According to r2SCAN on HSE06 geometries, C on N's site next to a vacancy of N in β-Si3N4 in P63/m (charge -1, spin 1/2, on the N site with 3 Si at a mean 1.73 Å and the N site with 3 Si at a mean 1.74 Å, about Cs symmetry, nucleus: N with 3 Si at 1.72 to 1.77 Å, 1.77 Å from the atom with the most spin) (remark: in a test radical the isotropic part was over 25% off the all-electron value) has an isotropic ¹⁴N hyperfine coupling a of 34.6 MHz and an axial ¹⁴N hyperfine coupling b (A∥ = a + 2b) of 3.87 MHz.